DFT results

Calculations on tetragonal intermetallic In₆GaBi in P4/mmm with PBEsol+D3 yield a N(E) within ~0.4 eV of EF of 0.464 states/eV per atom. With DFT-PBEsol, we obtain for cubic intermetallic ScFeIrRh in F4̄3m a unit-cell edge length a of 6.156 Å, a D_calc of 11.27 g/cm3, a mean distance to the closest neighbouring atom of 2.665 Å and a shortest nearest-neighbor distance of 2.665 Å. With DFT-HSE06, we obtain for a neutral Al-on-Hf antisite (site 1 of 2) in Hf4AlC2Te in P-6m2 (32-atom cell) a N(E) within ~0.4 eV of EF of 0.229 states/eV per atom. Calculations on the orthorhombic intermetallic Mg₃IrCu (100) surface in Cmcm (film thickness 8.9 Å) with r²SCAN+SOC (remark: doubtful) yield a N(E) within ~0.2 eV of EF of 0.454 states/eV per atom. Calculations on Au_Cu in kaliochalcite (KH₃Cu₂S₂O₁₀) (substitution level 1/4) with r²SCAN+D3(BJ) yield a substitution energy E_sub of 2.54 eV. Calculations on S_Se (next to 4 Rh) in tetragonal MnRh₅Se₈ (manganese rhodium selenide) in I4̄m2 (substitution level 1/16) with DFT-PBEsol yield a N(E) within ~0.4 eV of EF of 0.511 states/eV per atom, a spin polarization around the Fermi energy of 8.73 %, a total magnetic moment per cell of 4.444 μB and a highest spin moment of any atom of 3.203 μB. With r²SCAN+rVV10, we obtain for the (101) surface of NiAuIn4 in P4/mmm (3.7 Å film) a surface energy per unit area of 0.92 J m⁻². Calculations on the tetragonal intermetallic Ti₂Ni₂AlBi (110) surface in I4̄2d (film thickness 10.3 Å) with DFT-PBEsol yield a mean distance to the closest neighbouring atom of 2.413 Å, a z_max − z_min of the slab's atomic positions of 8.984 Å and a shortest nearest-neighbor distance of 2.339 Å. With WC, we obtain for tetragonal intermetallic RhPt₂ in I4₁/amd a computed band gap of 0.00 eV. Calculations on a neutral S vacancy (next to 1 Nb and 2 Sn) in SnHfNb2S8 in P2/m (24-atom cell) with optB86b-vdW yield a N(E) within ~0.4 eV of EF of 0.392 states/eV per atom. With DFT-PBEsol, we obtain for V_Rh× (next to 6 Ce and 3 Pb) in hexagonal intermetallic CeRhPb in P6̄2m (27-atom supercell) a mean radial displacement of the defect's first coordination shell (positive outward) of 0.011 Å and a displacement d_max of the most displaced host atom of 0.143 Å. With r²SCAN+rVV10, we obtain for ScGeTe4 in Cmc21 a volume of 29.8 Å3/atom. Calculations on monoclinic intermetallic Zr₂NiCu in P2₁/m with DFT (LDA) yield a N(E) within ~0.2 eV of EF of 0.868 states/eV per atom. With r²SCAN+rVV10+SOC, we obtain for V_Te× (site 3 of 3) in triclinic Hf₂Zr₂S₅Te₃ in P1 (24 atoms per supercell, pure elements as reference) (remark: doubtful: it includes the strain energy of another functional's geometry) a formation energy E_f of 3.15 eV. With PET-OMat-S (machine-learned potential), we obtain for a neutral In-on-Ag antisite (site 1 of 2) in Ag2In in Pnma (24-atom cell, Ag-rich) a formation energy E_f of 0.37 eV. With r²SCAN+rVV10, we obtain for a 2D sheet of rhombohedral HfZrSnSe₆ (hafnium zirconium tin selenide) in R3 (1 monolayer) an ionization potential of 6.17 eV. Calculations on P_Se (next to 1 Bi and 2 Sb) in monoclinic Bi₃Sb₃Se₂Te₇ in Cm (substitution level 1/6) with HSE06+D3(BJ) yield a computed width of the largest electronic gap close to EF of 0.461 eV and a computed gap between the highest occupied and lowest unoccupied levels of 0.000 eV. Calculations on Co3Ni2 in R-3m with DFT-PBEsol yield a B0 of 237 GPa. Calculations on tetragonal intermetallic Ta₃AgAu in I4mm with DFT-PBEsol (remark: doubtful: it relaxed to a cell whose proportions differ from the given one's by over 8%) yield a volume of 17.2 Å3/atom. With DFT-r2SCAN, we obtain for V_Zn× (next to 4 Se) in orthorhombic Cd₂Zn₂SSe₃ in Amm2 (32-atom supercell) a mean radial displacement of the defect's first coordination shell (positive outward) of -0.123 Å and a displacement d_max of the most displaced host atom of 0.174 Å. With DFT-PBEsol, we obtain for Cd_Ga in monoclinic GaAl₃N₃P in Pm (substitution level 1/4) a computed gap between the highest occupied and lowest unoccupied levels of 0.000 eV. With rVV10, we obtain for the tetragonal intermetallic TaRu₃Al₂ (110) surface in P4/mmm (film thickness 4.3 Å) a work function of 4.83 eV. With DFT-r2SCAN, we obtain for Biᵢ× in rhombohedral intermetallic PtPd₃Bi₈ in R3̄ (24-atom supercell) (remark: doubtful: the cells may differ in a second way, such as a distortion that only some of them made, so their differences needn't come from the stated change) a displacement d_max of the most displaced host atom of 2.356 Å. With B3PW91, we obtain for Br substituting for Cl in ThTlTe2Cl in P-1 (1 in 6) a computed width of the largest electronic gap close to EF of 2.555 eV and a computed gap between the highest occupied and lowest unoccupied levels of 2.555 eV.